Simulation summary

Formula & Symmetry & Method & B_0 [GPa] \\
\hline
tin arsenide & C2/m, #12 & r2SCAN & 25 \\
copper niobate & I222, #23 & r2SCAN & 170 \\
YZr5O12 & P1 & r2SCAN & 197 \\
Sn3SbO8 & Immm, #71 & r2SCAN & 195 \\
ScIn2S4 & C2/m, #12 & r2SCAN+rVV10 & 51 \\
Sc2AsTe & P63/mmc, #194 & r2SCAN+rVV10 & 83 \\
ZrNb2 & P63/mmc, #194 & r2SCAN+D4 & 146 \\
Na5CuSb2 & R-3m, #166 & r2SCAN & 24 \\